Simulation summary

We ran HSE06 on InGaAlP₃ in Imm2, No. 44 and found that its calculated band gap is 2.2 eV.